| Compound | Case | Method | Remark | Result |
|---|---|---|---|---|
| bare monoclinic HfO2(001) | P atom (bonded to 3 H, and to Hf of the surface) of intact adsorbed PH3, coverage 0.95 per nm² | HSE06 ΔSCF on r2SCAN+rVV10 geometries | not checked against measurements; the surface is metastable, as it has a lower form | P 2p3/2 XPS peak shift in binding energy, referenced to P with 3 bonded H neighbours in PH3 vapour 0.04 eV |
| bare Mo(110) slab | P atom (bonded to 3 O and C) of intact adsorbed BuPO3H2, θ = 0.65 nm⁻² | PBEsol ΔSCF on r2SCAN+rVV10 geometries | not checked against measurements | core-level P 2p3/2 binding-energy shift (relative to P bonded to 3 O and C in gaseous BuPO3H2, after adding the adsorbate-free surface's work function) -0.20 eV |